Computed values

Mn at the fcc Cu Σ7 (321)[-111] symmetric tilt GB, most open Cu substitutional site, solute coverage 1/0.96 nm⁻² | r2SCAN meta-GGA (remark: this method missed its lab check) | impurity segregation energy with respect to the substitutional position in bulk Cu (negative = attractive): -0.36 eV